Calculated properties

(110) Ti$_{2}$Rh surface (I4/mmm), film thickness 10.7 Å by r²SCAN+D3(BJ)-ATM => electron work function 4.18 eV
(110) PdAgZn$_{2}$ surface (Fm$\bar{3}$m), film thickness 6.5 Å by DFT-HSE06 => density of states N(E) averaged over approximately E$_{F}$ ± 0.2 eV 0.333 states/eV per atom
Mg5Rh6Sn (Cmmm), (010) surface, 19.7 Å film by rMS-RPBEl => electron work function 4.19 eV
Ta4Nb3V (P4/mmm), neutral Nb-on-V antisite, 32-atom cell by DFT-PBEsol => density of states N(E) averaged over approximately E$_{F}$ ± 0.4 eV 1.380 states/eV per atom
(110) MgLaCuZn surface (F$\bar{4}$3m), film thickness 9.7 Å by DFT-r2SCAN => electron work function 2.94 eV
Pt2B (P63/mmc), Co substituting for Pt, 1 in 16 by PBEsol+SOC => density of states N(E) averaged over approximately E$_{F}$ ± 0.4 eV 0.568 states/eV per atom, maximum spin magnetic moment on a single atom 1.407 Bohr magnetons, maximum absolute site-resolved orbital moment m$_{orb}$ 0.036 Bohr magnetons
Cd$_{2}$Hg$_{3}$Se$_{3}$Te$_{2}$ (Cm), P-on-Se substitution (site 3 of 3), site fraction 1/9 by DFT-HSE06 => calculated highest occupied to lowest unoccupied eigenvalue gap 0.000 eV
Ba$_{2}$RuO$_{2}$Se$_{2}$ (C2/m), As-on-Se substitution, with 25% arsenic by DFT-r2SCAN (remark: doubtful: the cells may differ in a second way, such as a distortion that only some of them made, so their differences needn't come from the stated change) => average distance from the dopant site to its 2 nearest neighbors 2.440 angstrom
rutile-type IrO$_{2}$, Mn-on-Ir substitution, site fraction 1/8 by DFT-r2SCAN => lattice constant a 4.481 angstrom, c lattice constant 3.124 angstrom, average distance from the dopant site to its 6 nearest neighbors 1.921 angstrom, change in average atomic volume -1.460 %
TaTi$_{5}$O$_{12}$ (C2/m), neutral missing Ti atom (site 1 of 3), 36-atom cell, μ$_{i}$ = μ$_{i}$(pure element) by DFT-PBEsol => E$_{form}$ 9.80 eV
CoAlCl$_{6}$ (C2), 2D sheet, 3 ML by rVV10 => E$_{vac}$ − E$_{VBM}$ 7.02 eV
kotulskite (PdTe), W-on-Pd substitution, site fraction 1/16 by DFT-HSE06 => density of states N(E) averaged over approximately E$_{F}$ ± 0.4 eV 0.483 states/eV per atom
Pb$_{3}$SnSe$_{2}$Te$_{2}$ (R3m), neutral Te-on-Se antisite (next to 6 Pb), calculated in a cell of 32 atoms by DFT-r2SCAN => mean radial displacement of the defect's first coordination shell (positive outward) 0.092 angstrom, maximum displacement of a host atom from its unrelaxed position 0.116 angstrom
PtAuAg2 (R-3m) by PET-OMat-S (machine-learned potential) => volume per atom 17.0 Å³ per atom
(101) Pd$_{5}$Ni surface (P4/mmm), film thickness 5.3 Å by DFT-PBEsol => calculated energy gap 0.00 eV
(110) MgAgBi surface (F$\bar{4}$3m), film thickness 21.1 Å by HSEsol (remark: doubtful: it includes the strain energy of another functional's geometry) => E$_{surf}$ 0.61 J/m^2
(11$\bar{2}$0) GaB$_{2}$P$_{2}$Sb surface (P3m1), film thickness 5.4 Å by DFT-HSE06 (remark: doubtful) => electron work function 5.19 eV
(10$\bar{1}$0) PbSnSSe surface (R$\bar{3}$m), film thickness 4.8 Å by rMS-RPBEl (remark: doubtful: a label or description may not fit the structure that was computed) => calculated energy gap 0.76 eV
Ti4CuBi2 (I4/mcm), (100) surface, 10.5 Å film by DFT-PBEsol => electron work function 4.16 eV
Cu11Al (P-62m) by DFT-r2SCAN => lattice constant a 4.403 angstrom, c lattice constant 8.325 angstrom
LaScB$_{2}$O$_{6}$ (R$\bar{3}$), Ba-on-La substitution, site fraction 1/4 by r²SCAN+D3(BJ)-ATM => calculated largest gap near E$_{F}$ 5.008 eV, calculated highest occupied to lowest unoccupied eigenvalue gap 0.000 eV
NaAlPo$_{2}$ (I4/mcm) by DFT-PBEsol (remark: doubtful) => static k value 18.5
Ru$_{3}$PtAl$_{4}$ (Pmmm), Ge-on-Al substitution (next to 6 Al, 2 Pt and 6 Ru), site fraction 1/16 by mBEEF => density of states N(E) averaged over approximately E$_{F}$ ± 0.4 eV 0.414 states/eV per atom
Zr8RhPd3 (P4/mmm) by DFT-r2SCAN => density of states N(E) averaged over approximately E$_{F}$ ± 0.4 eV 0.712 states/eV per atom
trirutile MgBi$_{2}$O$_{6}$, Ti-on-Mg substitution, site fraction 1/4 by DFT (LDA) (remark: doubtful: it includes the strain energy of another functional's geometry) => substitutional energy -2.60 eV
WCu$_{4}$Al$_{3}$, (110) surface slab, approximately 8 Å thick, with Ta on the outermost Al sites by DFT-PBEsol => electron work function 4.28 eV
HfSnO$_{4}$ (I$\bar{4}$m2), In-on-Hf substitution, site fraction 1/5 by DFT-r2SCAN => cell spin magnetic moment 1 Bohr magnetons, maximum spin magnetic moment on a single atom 0.172 Bohr magnetons
Cd3ZnSTe3 (R3m), (11-20) surface, 11.0 Å film by optPBE-vdW => E$_{vac}$ − E$_{VBM}$ 5.50 eV
(0001) Pt$_{2}$In$_{3}$ surface (P$\bar{3}$m1), film thickness 16.6 Å by DFT-PBEsol => density of states N(E) averaged over approximately E$_{F}$ ± 0.2 eV 0.250 states/eV per atom
La$_{2}$Zn$_{4}$GaAl$_{3}$ (C222) by vdW-DF3-opt2 => density of states N(E) averaged over approximately E$_{F}$ ± 0.4 eV 0.311 states/eV per atom
(11$\bar{2}$0) Ti$_{2}$NbMoC$_{4}$ surface (R$\bar{3}$m), film thickness 4.6 Å by r²SCAN+SOC => electron work function 4.04 eV
Zr3Ta2C5 (C2/m), (100) surface, 18.7 Å film by HSEsol => density of states N(E) averaged over approximately E$_{F}$ ± 0.2 eV 0.272 states/eV per atom